First-principles data

crystal, case, functional, remark, result
HCOOH adsorbed on the Ru(0001) surface with 2.5 preadsorbed acetylacetonate ligands per nm², "1.59 nm² cell, acac: acetylacetonate", optB88-vdW//rev-vdW-DF2, the same calculation in rev-vdW-DF2 missed its lab check on clean surfaces; the clean surface's cell may differ in width, coverage-induced change in adsorption energy from the clean surface (positive if weaker) 0.11 eV
CCCHCHCH ring adsorbed on Si/Ti-terminated Ti₅Si₃(0001), -, rev-vdW-DF2, this method missed its lab check; the program warned about an electronic state, reaction energy of formation from gaseous CH₄ and gaseous H₂ 3.87 eV